Calculated properties

* SiHCl$_{3}$* on Si-terminated Mo$_{3}$Si(110) precovered by CO* at 3.0 nm⁻², in-plane cell area 1.35 nm²: optB88-vdW//rev-vdW-DF2 (remark: the same calculation in rev-vdW-DF2 missed its lab check on clean surfaces) energy of adsorption (negative = exothermic) -0.66 eV, weakening of adsorption relative to the clean surface (positive if weaker) -0.10 eV
* NH$_{2}$ on GaAs(110) with every top Ga capped by one OH and every top As capped by one H, 0.74 intact molecules per nm²: RPBE-D3//r²SCAN+rVV10 (remark: not checked against measurements; the surface is metastable, as it has a lower form; at best metastable, as a reacted form is lower in r2SCAN+rVV10; a bond of the surface opens) adsorption energy, defined as E(adsorbate/surface) − E(surface) − E(free adsorbate) -0.91 eV
* SiH(NMe2)3 adsorbed on fluorinated rutile TiO2(110), with 5.2 terminal F and 5.2 bridging F per nm², 0.87 intact molecules per nm²: rev-vdW-DF2//r²SCAN+rVV10 (remark: not checked against measurements; its spin isn't that in which it was relaxed; the gap nearly closes, so it's sensitive to the cell and method; depends on the slab's thickness; the surface is metastable, as it has a lower form; at best metastable, as a reacted form is lower in r2SCAN+rVV10) adsorption energy, defined as E(adsorbate/surface) − E(surface) − E(free adsorbate) -1.12 eV
* CH$_{3}$ on (0001)-oriented ruthenium with a preadsorbed MeCp density of 1.9 × 10¹⁴ cm⁻², in-plane cell area 1.59 nm²: rev-vdW-DF2 (remark: this method missed its lab check on clean surfaces) energy of adsorption (negative = exothermic) -2.31 eV
* PH$_{3}$ on Si(100)-(2×1) with each dimer atom capped by a single Br, 0.85 intact molecules per nm²: ωB97M-V//r²SCAN+rVV10 (remark: not checked against measurements) adsorption energy, defined as E(adsorbate/surface) − E(surface) − E(free adsorbate) -0.19 eV
* CuCl on Al/Cu-terminated η2-CuAl(001) (axis setting b < c < a): optB88-vdW//rev-vdW-DF2 (remark: the same calculation in rev-vdW-DF2 missed its lab check) energy of adsorption (negative = exothermic) -3.56 eV, E$_{f}$ [reference phases: Cu(s), HCl(g), H$_{2}$(g)] -1.54 eV
* PH$_{3}$(ads) on RuAl(110) with Al/Ru termination: rev-vdW-DF2 (remark: this method missed its lab check; some starts fell apart, so it may be short-lived) energy of adsorption (negative = exothermic) -1.72 eV
* Co(iPr-dad)2 adsorbed on Si-terminated CoSi2(111) precovered with 6.1 Co per nm², 1.49 nm² cell, iPr-dad: 1,4-diisopropyl-1,4-diazabutadiene: r²SCAN+rVV10//rev-vdW-DF2 (remark: the same calculation in rev-vdW-DF2 missed its lab check on clean surfaces; may include the slab's own magnetism) energy of adsorption (negative = exothermic) -3.25 eV
* (2,4-dimethylpentadienyl)(ethylcyclopentadienyl)ruthenium adsorbed on bare RuO2(110), 0.85 intact molecules per nm²: vdW-DF2 (remark: the same calculation in r2SCAN+rVV10 missed its lab check; partly dissociated, with a bond stretched by over 18%) adsorption energy, defined as E(adsorbate/surface) − E(surface) − E(free adsorbate) -2.02 eV
* XeF2 adsorbed on hydroxylated bixbyite In2O3(111), with 3.4 bridging OH per nm², coverage 0.56 per nm², intact: ωB97M-V//r²SCAN+rVV10 (remark: not checked against measurements; at best metastable, as a reacted form is lower in r2SCAN+rVV10) adsorption energy, defined as E(adsorbate/surface) − E(surface) − E(free adsorbate) -0.73 eV
* Mo(acac)3 on the H-covered Mo(110) surface (H coverage 9.1 nm⁻²), 1.75 nm² cell, acac: acetylacetonate: optB88-vdW//rev-vdW-DF2 (remark: the same calculation in rev-vdW-DF2 missed its lab check on clean surfaces) energy of adsorption (negative = exothermic) -5.32 eV, weakening of adsorption relative to the clean surface (positive if weaker) 1.19 eV
* adsorbed atomic Cl on Al/Ni-terminated, (110)-oriented NiAl predosed with H to a coverage of 12.8 × 10¹⁴ atoms/cm², in-plane cell area 0.94 nm²: r²SCAN+rVV10//rev-vdW-DF2 (remark: the same calculation in rev-vdW-DF2 missed its lab check on clean surfaces) energy of adsorption (negative = exothermic) -3.44 eV, weakening of adsorption relative to the clean surface (positive if weaker) 0.02 eV
* Si$_{2}$Cl$_{6}$ on Co/Si-terminated CoSi(100) with 2.6 preadsorbed CH$_{2}$CHCH$_{2}$ per nm², in-plane cell area 1.17 nm²: RPBE//rev-vdW-DF2 (remark: the same calculation in rev-vdW-DF2 missed its lab check on clean surfaces; it may split as it lands) energy of adsorption (negative = exothermic) 0.85 eV
* SiCl$_{2}$F$_{2}$–NiSi(010) adsorption system (nickel/silicon surface termination, Miller indices in the b < a < c setting): RPBE//rev-vdW-DF2 (remark: the same calculation in rev-vdW-DF2 missed its lab check) energy of adsorption (negative = exothermic) 0.22 eV, E$_{f}$ (vs. HF(g), SiH$_{4}$(g), HCl(g), H$_{2}$(g)) -3.47 eV
* Ir(CH2CHCH2)(CO)3 adsorbed on Ir(211) precovered with 5.5 H per nm², 1.82 nm² cell: optB88-vdW//rev-vdW-DF2 (remark: the same calculation in rev-vdW-DF2 missed its lab check on clean surfaces; an adsorbed state may be short-lived; it may split as it lands) energy of adsorption (negative = exothermic) -3.00 eV, weakening of adsorption relative to the clean surface (positive if weaker) 0.84 eV
* XeF2 adsorbed on hydroxylated monoclinic HfO2(001), with 7.6 bridging OH per nm², coverage 0.95 per nm², intact: HSE06-D3//r²SCAN+rVV10 (remark: not checked against measurements; at best metastable, as a reacted form is lower in r2SCAN+rVV10) adsorption energy, defined as E(adsorbate/surface) − E(surface) − E(free adsorbate) -0.72 eV
* MoO$_{2}$Cl$_{2}$/m-ZrO$_{2}$(001) (clean surface), 0.93 intact molecules per nm²: HSE06-D3//r²SCAN+rVV10 (remark: not checked against measurements; partly dissociated, with a bond stretched by over 18%; the surface is metastable, as it has a lower form; at best metastable, as a reacted form is lower in r2SCAN+rVV10; a bond of the surface opens) adsorption energy, defined as E(adsorbate/surface) − E(surface) − E(free adsorbate) -3.61 eV
* Sc(N(CH3)2)3 adsorbed on Al/Sc-terminated Al3Sc(111) precovered with 3.4 N(CH3)2 per nm², 2.03 nm² cell: RPBE//rev-vdW-DF2 (remark: the same calculation in rev-vdW-DF2 missed its lab check on clean surfaces; the layer rearranges into a higher form than its reference, and a lower one may exist; an adsorbed state may be short-lived) energy of adsorption (negative = exothermic) 2.16 eV, weakening of adsorption relative to the clean surface (positive if weaker) 2.90 eV
* MoO2Br2 adsorbed on Si-terminated tetragonal MoSi2(112) precovered with 6.5 Br per nm², 1.24 nm² cell: r²SCAN+rVV10//rev-vdW-DF2 (remark: the same calculation in rev-vdW-DF2 missed its lab check on clean surfaces; the surface itself rearranges; it may split as it lands; the layer has a lower arrangement that the search missed) energy of adsorption (negative = exothermic) -2.35 eV
* pyridine adsorbed on AlN(10-10), with one F on each top Al and one H on each top N, 1.08 intact molecules per nm²: r²SCAN+rVV10 (remark: not checked against measurements) adsorption energy, defined as E(adsorbate/surface) − E(surface) − E(free adsorbate) -0.68 eV
* Si2H6 adsorbed on Si-terminated IrSi(011) (axes b < a < c) precovered with 4.4 PF3 per nm², 1.57 nm² cell: r²SCAN+rVV10//rev-vdW-DF2 (remark: the same calculation in rev-vdW-DF2 missed its lab check on clean surfaces) energy of adsorption (negative = exothermic) -0.36 eV
* C$_{2}$H$_{6}$ on amorphous Al$_{2}$O$_{3}$ (7.2 F per nm²), 0.90 intact molecules per nm²: rev-vdW-DF2//r²SCAN+rVV10 (remark: not checked against measurements; one small patch, and a learned potential made the glass; the surface is metastable, as it has a lower form) adsorption energy, defined as E(adsorbate/surface) − E(surface) − E(free adsorbate) -0.30 eV
* Ti(NMe2)4 adsorbed on bare rutile SnO2(110), 0.78 intact molecules per nm²: HSE06-D3//r²SCAN+rVV10 (remark: not checked against measurements; depends on the slab's thickness; at best metastable, as a reacted form is lower in r2SCAN+rVV10) adsorption energy, defined as E(adsorbate/surface) − E(surface) − E(free adsorbate) -2.63 eV
* cyclo-C(CHCHO)CHCHCHCH adsorbed on Rh(100): r²SCAN+rVV10//rev-vdW-DF2 (remark: the same calculation in rev-vdW-DF2 missed its lab check) energy of adsorption (negative = exothermic) -5.60 eV, formation energy (gas-phase references: H$_{2}$O, CH$_{4}$, H$_{2}$) 5.83 eV
* CO adsorbed on Al/Co-terminated CoAl(110) precovered with 11.0 O per nm², 0.91 nm² cell: optB88-vdW//rev-vdW-DF2 (remark: the same calculation in rev-vdW-DF2 missed its lab check on clean surfaces; the surface itself rearranges; the layer rearranges into a higher form than its reference, and a lower one may exist) energy of adsorption (negative = exothermic) -1.99 eV, weakening of adsorption relative to the clean surface (positive if weaker) 0.23 eV
* Al(CH$_{3}$CH(CH$_{2}$)CH$_{3}$)3 on Al-terminated Ni$_{2}$Al$_{3}$(10-11): rev-vdW-DF2 (remark: this method missed its lab check; some starts fell apart, so it may be short-lived) energy of adsorption (negative = exothermic) -1.48 eV, E$_{f}$ [reference phases: Al(s), CH$_{4}$(g), H$_{2}$(g)] 6.32 eV
* SiH2Cl2 adsorbed on Ge(111), with one Cl on each top Ge atom, coverage 0.80 per nm², intact: HSE06-D3//r²SCAN+rVV10 (remark: not checked against measurements) adsorption energy, defined as E(adsorbate/surface) − E(surface) − E(free adsorbate) -0.30 eV
* SiCl$_{2}$F$_{2}$(ads) on Ti$_{5}$Si$_{3}$(0001) with Si/Ti termination: r²SCAN+rVV10//rev-vdW-DF2 (remark: the same calculation in rev-vdW-DF2 missed its lab check; run without spin, with rev-vdW-DF2's change with spin added; the program warned about an electronic state) energy of adsorption (negative = exothermic) -2.24 eV, E$_{f}$ (vs. HF(g), SiH$_{4}$(g), HCl(g), H$_{2}$(g)) -6.66 eV
* SF$_{6}$/Si$_{0.5}$Ge$_{0.5}$(100) with OH bonded to the dimer Si and H bonded to the dimer Ge, alternating from side to side along the row, 0.82 intact molecules per nm²: r²SCAN+rVV10 (remark: not checked against measurements; one random arrangement of the alloy; at best metastable, as a reacted form is lower in r2SCAN+rVV10) adsorption energy, defined as E(adsorbate/surface) − E(surface) − E(free adsorbate) -0.27 eV
* CO adsorbed on α-quartz SiO2(0001) with 9.7 F per nm², coverage 0.70 per nm², intact: r²SCAN+rVV10 (remark: not checked against measurements) adsorption energy, defined as E(adsorbate/surface) − E(surface) − E(free adsorbate) -0.15 eV
* AlCl3 on the Al-terminated (110) surface of Al3Ta precovered with 8.6 Cl/nm², supercell area of 1.4 nm²: optB88-vdW//rev-vdW-DF2 (remark: the same calculation in rev-vdW-DF2 missed its lab check on clean surfaces; the surface itself rearranges; the layer rearranges into a higher form than its reference, and a lower one may exist; an adsorbed state may be short-lived; the layer has a lower arrangement that the search missed; may include a further rebuilding of the surface) energy of adsorption (negative = exothermic) -0.23 eV, weakening of adsorption relative to the clean surface (positive if weaker) 2.07 eV
* O2 adsorbed on GaN(0001), with three F for every four top Ga atoms, coverage 0.95 per nm², intact: HSE06-D3//r²SCAN+rVV10 (remark: not checked against measurements; the slab has an unscreened polarization field) adsorption energy, defined as E(adsorbate/surface) − E(surface) − E(free adsorbate) 0.00 eV